Calculated properties

Q: What does DFT-HSE06 give for argon in an interstitial position in stibnite Sb2S3 in #62 (remark: the guest may have taken a host atom's site; this charge state isn't settled)?
A: The minimum Ar–S interatomic distance in charge state +2 is 3.12 angstrom.